Simulation summary

compound, space group, case, functional, remark, result
Sr3Nb2TiO9, #164, "neutral Sr vacancy defect (site 1 of 2), cell size N_atoms = 30", PBE, -, density of states within about 0.4 eV of the Fermi energy 0.181 states/eV per atom
Nb2N, P-3m1, -, PBEsol, -, density of states within about 0.4 eV of the Fermi energy 0.459 states/eV per atom
CoCuGa3, P3m1, "Ir substituting for Co, 1 in 6", PBEsol, -, density of states within about 0.4 eV of the Fermi energy 0.328 states/eV per atom
MgAgSb, #216, "S dopant on a Sb site, sublattice concentration 1/8", LDA, -, density of states within about 0.4 eV of the Fermi energy 0.187 states/eV per atom
BaSn5, #191, "Sr dopant on a Ba site, doped with 25% strontium", r2SCAN+D3(BJ), doubtful, density of states within about 0.4 eV of the Fermi energy 0.467 states/eV per atom
Pd3PtHg2Te6, #12, -, PBEsol, -, density of states within about 0.4 eV of the Fermi energy 0.307 states/eV per atom; mixing energy relative to Pt2HgTe3 and Pd2HgTe3 in the P-3m1 structure 1.403 meV atom⁻¹
Pt2Pd4Si3, #38, -, PW91, doubtful, density of states within about 0.4 eV of the Fermi energy 0.207 states/eV per atom
ordered Ta0.5Nb0.5, #221, -, PBE, -, density of states within about 0.4 eV of the Fermi energy 1.376 states/eV per atom; GH 49.81 GPa; Young's modulus (Voigt–Reuss–Hill average) 137.1 GPa; ΔH_mix from the Im-3m end members Nb and Ta -1.228 meV atom⁻¹; polycrystalline Poisson's ratio ν (Hill average) 0.376; polycrystalline longitudinal sound velocity 4.474 km/s